Computed values

Crystal  Symmetry  System  Method  Remark  Midgap formation energy [eV]
LiTlNd₂Mo₄O₁₆  C2/c  Mg dopant on a Nd site, growth conditions giving the lowest defect formation energy  r2SCAN with HSE06 band edges  further charges may be stable  0.88
BeAl2SiN4  I-42m  Tm on Al's site, in the growth that favours it most  r2SCAN with HSE06 band edges  -  2.88